Al2PSb (Ama2) / SevenNet-0 (machine-learned potential) / cell volume per atom: 24.8 Å³ per atom
PuSi3 (P4/mmm) / PBEsol / cell volume per atom: 15.7 Å³ per atom
Rb2PdBrCl2I (Amm2) / HSE06 / cell volume per atom: 37.4 Å³ per atom
Ag4SiCO6 (Pm) / SCAN / theoretical smallest direct gap: 1.115 eV
In2Ga4PSb5 (P3m1) / vdW-DF-C09 / theoretical bandgap: 0.00 eV
C6F6 (P2_1/c) / LDA / harmonic mean of the directional hole effective masses: 3.156 mₑ
FeAu4Cu3 (Pmmm) / HISS (remark: doubtful: it relaxed to a cell whose proportions differ from the given one's by over 8%) / magnetic moment per atom: 0.42 μ_B/atom
LaYCu4Si4 (Cmmm) / PBEsol / electronic density of states near the Fermi level (within about 0.2 eV): 0.246 states/eV per atom
Ac2CrAlO6 (P4/mmm) / PBEsol (remark: not the ground state) / enthalpy of formation: -3.10 eV/atom
Zr4RhCu (Cmmm) / PBEsol / electronic density of states near the Fermi level (within about 0.2 eV): 0.554 states/eV per atom
Hf2Zr2C3O (R-3m) / HISS+SOC / theoretical bandgap: 0.00 eV
B6P3NSb2 (P3m1) / MACE-MPA-0 (machine-learned potential) / lowest q = 0 optical phonon frequency ν_opt (minus sign if imaginary): -206.8 cm-1